{"compound": "Cs2SrI4", "space_group": "I-42d", "method": "r²SCAN+rVV10", "ΔH_f [eV atom⁻¹]": -1.83}
{"compound": "Y3AlO6", "space_group": "Cmc21", "method": "DFT-r2SCAN", "crystallographic density D_x [g cm⁻³]": 4.96, "energy above the convex hull of competing phases [meV atom⁻¹]": 15, "atomisation energy per atom [eV atom⁻¹]": 7.04}
{"compound": "Os2Be", "space_group": "Pnma", "method": "DFT-r2SCAN", "ΔH_f [eV atom⁻¹]": 0.15}
{"compound": "MoRhAs", "space_group": "Pnma", "method": "DFT-r2SCAN", "ΔH_f [eV atom⁻¹]": -0.27}
{"compound": "Ca2OsSi2", "space_group": "Immm", "method": "DFT-r2SCAN", "volume [A^3/atom]": 20.0}
{"compound": "lanthanum nickel manganite (La2NiMnO6)", "space_group": "Fm-3m", "method": "DFT-PBE", "volume [A^3/atom]": 11.6}
{"compound": "Cs2TlLuF6", "space_group": "P21/c", "method": "DFT-HSE06", "theoretical minimum direct energy gap [eV]": 6.49}
{"compound": "Li3PS4", "space_group": "Pmn21", "method": "DFT-r2SCAN", "net magnetization [μB/atom]": 0.00}
{"compound": "Li2Ag4(CO3)3", "space_group": "P1", "method": "DFT-HSE06", "theoretical minimum direct energy gap [eV]": 2.59}
{"compound": "Rb3Mn2Cl7", "space_group": "I4/mmm", "method": "r²SCAN+U", "crystallographic density D_x [g cm⁻³]": 3.02, "energy above the convex hull of competing phases [meV atom⁻¹]": -3, "observed": "density 3.04 g/cm³ (Sr3Ti2O7 type, pycnometry)"}
{"compound": "Co3Fe8O16", "space_group": "P2", "method": "r²SCAN+U", "ΔH_f [eV atom⁻¹]": -1.53}
{"compound": "K2Zn3SiAs4", "space_group": "C222", "method": "DFT-HSE06", "theoretical minimum direct energy gap [eV]": 0.95, "crystallographic density D_x [g cm⁻³]": 4.19, "energy above the convex hull of competing phases [meV atom⁻¹]": 24}
{"compound": "Sr3Fe3O8", "space_group": "Cm", "method": "r²SCAN+U+rVV10", "theoretical minimum direct energy gap [eV]": 0.59}
{"compound": "zircon-type calcium chromate", "method": "DFT-HSE06", "net magnetization [μB/atom]": 0.00}
{"compound": "Ga2SnTeSe2", "space_group": "P3m1", "method": "r²SCAN+rVV10", "crystallographic density D_x [g cm⁻³]": 5.21, "energy above the convex hull of competing phases [meV atom⁻¹]": 77, "atomisation energy per atom [eV atom⁻¹]": 3.37}
{"compound": "Fe2SeS", "space_group": "P-6m2", "method": "DFT-r2SCAN", "theoretical band gap E_g [eV]": 0.00}
{"compound": "Mn2FeGaN", "space_group": "C2/m", "method": "DFT-r2SCAN", "ΔH_f [eV atom⁻¹]": -0.33}
{"compound": "Gd2O2Se", "space_group": "I4/mmm", "method": "DFT-r2SCAN", "ΔH_f [eV atom⁻¹]": -3.30}
{"compound": "RbMoF3", "space_group": "I4/mmm", "method": "DFT-PBE", "net magnetization [μB/atom]": 0.79}
{"compound": "ScAl4CON3", "space_group": "R3m", "method": "DFT-HSE06", "theoretical minimum direct energy gap [eV]": 3.35}
{"compound": "CsNbBr3", "space_group": "P63/mmc", "method": "DFT-HSE06", "max. atomic moment [Bohr magnetons]": 1.74, "saturation magnetic polarisation J_s [T]": 0.00}
{"compound": "Cs2InPb4", "space_group": "I422", "method": "DFT-r2SCAN", "volume [A^3/atom]": 49.8}
{"compound": "ZnBe2MoN4", "space_group": "I-4", "method": "r²SCAN, on the structure from r²SCANh, of the electrons alone, at long wavelengths", "n_r2SCAN": 2.621, "optical birefringence from the r2SCAN functional": 0.025}
{"compound": "NaSi2BO6", "space_group": "C2", "method": "DFT-r2SCAN", "volume [A^3/atom]": 11.9}